DFT results

A surface Rh atom (bonded to H and 9 Rh; level with the adsorbate-free surface's top heavy atom; one of 2 alike) beside the adsorbed product of the step OMe* → H2C=O* + H* (earlier: OMe is adsorbed alone) on pristine rhodium (111) substrate (1.01 nm⁻² coverage) was studied in r2SCAN+rVV10 (remark: the product may have lower forms), where its bond length Rh-H equals 1.86 Å, its shortest bond length Rh-Rh equals 2.63 Å and its longest bond length Rh-Rh equals 2.72 Å.